With r²SCAN, we obtain for thenardite (anhydrous sodium sulfate) (space group Fddd, No. 70) (under biaxial strain of +4.5% in the (001) plane, other dimensions fixed) (remark: doubtful) a hole mass (harmonic mean over directions) of 7.468 m_e.
Calculations on half-Heusler ZrCoBi with PBEsol yield a lowest optical phonon at the zone centre (negative if imaginary) of 179.7 cm⁻¹.
Calculations on Gd2CuO4 (gadolinium cuprate) (space group I4/mmm, No. 139) with PBE yield a lattice constant a of 3.912 Å, a lattice constant c of 11.97 Å, a density of 8.011 g/cm³ and a mean distance to the nearest neighbour of 2.146 Å. Experimentally, it has a = 3.89, c = 11.85 Å (tetragonal).
With PET-OMat-S (machine-learned potential), we obtain for Fe6CoPt (space group Amm2, No. 38) a shear modulus (Hill average) of 76.06 GPa, a Young's modulus (Hill average) of 198.3 GPa, a Poisson's ratio (Hill average) of 0.303, a longitudinal speed of sound in a polycrystal of 5.217 km/s, a transverse speed of sound in a polycrystal of 2.772 km/s and an elastic Debye temperature of 398.9 K.